Computed values

1. bare, unpassivated (101) surface of the anatase polymorph of TiO2, surface Ti atom (bonded to 5 O, and to Br of the adsorbate; 0.8 Å below the adsorbate-free surface's top heavy atom) beside intact adsorbed HBr, coverage 0.86 per nm²: r2SCAN ΔSCF on r2SCAN+rVV10 geometries (remark: its lab check passed, but had no case like this; its calibration, in a metal, may not carry over; at best metastable, as a reacted form is lower; less sure for a transition metal in a compound) Ti 2p3/2 binding energy (referenced to the vacuum level of the adsorbate-free surface, calibrated to one measured line) 463.32 eV
2. gaseous CrCp(NH2), name: amido(cyclopentadienyl)chromium: G0W0@ωB97X-D3(BJ)//ωB97X-D3(BJ) (remark: not checked against measurements) binding energy of occupied level 7, counted from the highest, with levels of like energy grouped 9.5 eV, binding energy of occupied level 8, counted from the highest, with levels of like energy grouped 10.0 eV, binding energy of occupied level 9, counted from the highest, with levels of like energy grouped 12.2 eV, binding energy of occupied level 10, counted from the highest, with levels of like energy grouped 12.5 eV, binding energy of occupied level 11, counted from the highest, with levels of like energy grouped 13.1 eV, binding energy of occupied level 12, counted from the highest, with levels of like energy grouped 13.4 eV
3. non-crystalline In–Ga–Zn oxide with [In]:[Ga]:[Zn] = 3:2:1, O atom (of a hydroxyl; neighbours Ga at 2.04 Å (which has 5 O), Zn at 2.19 Å (5 O), In at 2.21 Å (7 O); H at 0.974 Å; 0.97 Å from the defect) at interstitial H (charge +1; as a hydroxyl; nearest metals Zn at 2.3 Å, Ga at 2.4 Å, In at 2.6 Å, Ga at 3.0 Å and In at 3.0 Å): r2SCAN (remark: not checked against measurements; a learned potential made the glass; without the cell's charged background, about 0.2 eV higher per unit of positive charge; with the core hole its sign may differ) initial-state O 1s core-level binding energy shift relative to the O average in the defect-free film 0.91 eV, O 1s binding energy shift in the initial-state approximation, relative to the same atom without the defect 1.49 eV
4. gas-phase protolysis SiH3N(CH3)2 + CH3CH(CH3)OH → SiH2(N(CH3)2)(OCH(CH3)2) + H2: PBE0-D3(BJ)//ωB97X-D3(BJ) ΔH of reaction at 298 K -99.1 kJ/mol
5. a-InGaO (In:Ga = 1:5), O atom (bonded to 1 In and 2 Ga; 2.50 Å from the defect) at an O vacancy (charge +2; the missing O was bonded to 3 Ga; nearest metals Ga at 1.9 Å, Ga at 2.2 Å, Ga at 2.8 Å, Ga at 3.0 Å and Ga at 3.3 Å): r2SCAN (remark: not checked against measurements; a learned potential made the glass; includes a lasting rearrangement of the glass; without the cell's charged background, about 0.2 eV higher per unit of positive charge; with the core hole its sign may differ) initial-state O 1s core-level binding energy shift relative to the O average in the defect-free film -0.75 eV, O 1s binding energy shift in the initial-state approximation, relative to the same atom without the defect -0.59 eV
6. the reaction CoH(PF3)4* → CoH(PF3)3* + PF3* on Co/Si-terminated CoSi(100) precovered with 20.5 Co per nm², 1.56 nm² cell: RPBE//rev-vdW-DF2 (remark: may include the slab's own magnetism; it may split as it lands; the path may rise further; only an estimate, as no saddle converged; further bonds break past the saddle; the reactant is unbound in this method, so this means little) energy barrier for the surface reaction from the adsorbed initial state 0.32 eV
7. reaction Al(CH3)2Cl* → Al(CH3)Cl* + CH3* on Al-terminated γ-TiAl(110) precovered with 17.5 F per nm², 1.37 nm² cell: harmonic transition-state theory on RPBE//rev-vdW-DF2 (remark: the layer has a lower arrangement that the search missed; the barrier may be too high, as the path starts above the reactants' lowest state; the surface itself rearranges; the search may have missed a lower arrangement of the layer; may include a further rebuilding of the surface; any barrier to entering the layer is left out; DFT didn't follow the whole path; may be too fast, as any rise to the separated fragments isn't counted) log10 of the unblocked reaction probability per gas-surface encounter at 300 °C (no blocking by the layer) -9.5
8. CoSi2 in Fm-3m, randomly placed Rh atoms on Co sites, 12.1 per 100 lattice sites, or 36% of the Co sites: PBEsol N(EF) 0.31 states/(eV atom)